We ran r2SCAN with HSE06 band edges on an interstitial W atom in ZnSe (remark: a lower state may be missing; spin-orbit coupling matters here, and is left out; less sure for a partly filled d or f shell; an unsure finite-size correction; the host's gap may be too narrow) and found that its E(3+/2+) - E<sub>VBM</sub> is 0.76 eV and its E<sub>CBM</sub> - E(3+/2+) is 1.66 eV.
When Sc substituting for Al at the Σ3 (112)[1-10] symmetric tilt grain boundary in L12 Al3Sc (solute concentration per unit boundary area: 1.22 nm⁻²) is calculated with r2SCAN, the minimum Sc-Al distance is 2.88 Å, the closest Sc-Sc approach is 2.99 Å, the Bader partial charge on the Sc solute is 1.24 e and the change in grain boundary normal expansion with respect to the clean boundary is 0.00 Å.